First-principles data

Calculations on an O atom (bonded to 1 In, 1 Ga and 1 Zn; to 2 In, 1 Ga and 1 Zn without the defect; 3.86 Å from the defect) at an O vacancy holding two H (charge +2; as one H on metal and a hydroxyl; the missing O was bonded to 2 In and 1 Zn; nearest metals In at 2.0 Å, Zn at 2.5 Å, Zn at 2.8 Å, Zn at 3.7 Å and Ga at 4.0 Å) in InGaZnO4 in a low-density amorphous state at 4.75 g/cm³ with DFT (r2SCAN) (remark: such values missed their lab check; a learned potential made the glass; includes a lasting rearrangement of the glass) yield a C_Q(¹⁷O) of 4.84 MHz and a quadrupole asymmetry parameter η of 0.66.